Calculated properties

| compound | case | functional | remark | hole conductivity effective mass [m_0] | bare plasma energy [eV] |
|---|---|---|---|---|---|
| beryllium-doped c-BN (F-43m) (Be on 6.25% of B sites, 5.3×10²¹ Be atoms per cm³) | periodically doped with neutral impurities, r2SCAN cell parameters from before doping, excluding SOC | TASK on r²SCAN geometries | the same calculation in HSE06 missed its lab check | 0.774 | 3.08 |
| Be-doped Si₃Ge (P-4m2, 6.25% of Ge sites substituted, 7.5×10²⁰ cm⁻³) | ordered alloy phase, periodic dopants in the neutral charge state, undoped r2SCAN lattice vectors, spin-orbit effects omitted | LAK on r²SCAN geometries | the same calculation in HSE06 missed its lab check | 0.397 | 2.29 |
| AlAs (F-43m) with Ge on 6.25% of the As sites (1.4×10²¹ cm⁻³) | periodic array of neutral dopants, at the undoped r2SCAN lattice, no spin-orbit coupling | LAK on r²SCAN geometries | the same calculation in HSE06 missed its lab check; the mass is rough, as the band is strongly mixed | 0.574 | 1.81 |
| boron-doped diamond (Fd-3m, 3.12% of C sites substituted, 5.5×10²¹ cm⁻³) | periodically doped with neutral impurities, r2SCAN cell parameters from before doping, excluding SOC | LAK on r²SCAN geometries | the same calculation in HSE06 missed its lab check | 0.563 | 3.68 |
| GaP:Ge (F-43m, [Ge] = 1.5×10²¹ cm⁻³, 6.25% of the P sublattice) | periodically doped with neutral impurities, r2SCAN cell parameters from before doping, excluding SOC | DFT (r2SCAN) | the same calculation in HSE06 missed its lab check; the mass is rough, as the band is strongly mixed | 0.471 | 2.13 |
| 2H-MoSe₂ (P63/mmc) with a substitutional Sb_Se density of 3.2×10²⁰ cm⁻³ (1% of the Se sublattice) | layered bulk, neutral dopants in a periodic supercell, undoped r2SCAN+rVV10 lattice parameters, without SOC | LAK on r²SCAN+rVV10 geometries | the same calculation in HSE06 missed its lab check | 1.04 | 0.655 |
| Si3Ge (P-4m2) with Ga on 1.56% of the Ge sites (1.9×10²⁰ cm⁻³) | ordered alloy, periodic array of neutral dopants, at the undoped r2SCAN lattice, no spin-orbit coupling | LAK on r²SCAN geometries | the same calculation in HSE06 missed its lab check | 0.334 | 0.882 |
| GaP (F-43m) with Be on 1.56% of the Ga sites (3.9×10²⁰ cm⁻³) | periodic array of neutral dopants, at the undoped r2SCAN lattice, no spin-orbit coupling | LAK on r²SCAN geometries | the same calculation in HSE06 missed its lab check | 0.479 | 1.05 |
| Zn-doped InAlP₂ (P-4m2, 6.25% of In sites substituted, 6.8×10²⁰ cm⁻³) | ordered alloy phase, periodic dopants in the neutral charge state, undoped r2SCAN lattice vectors, spin-orbit effects omitted | DFT (r2SCAN) | the same calculation in HSE06 missed its lab check | 0.670 | 1.18 |